Ba8PdAgAu2 in P2/m, No. 10 | r2SCAN | formation energy -0.4 eV per atom
Ba2NiRhGa6 in R-3m | r2SCAN | formation energy -0.5 eV per atom
Na2MgI2Br2 in Cmmm, No. 65 | r²SCAN+rVV10 | formation energy -1.6 eV per atom
Li2PaCl6 in P4_2/mnm, No. 136 | r2SCAN | formation energy -2.2 eV per atom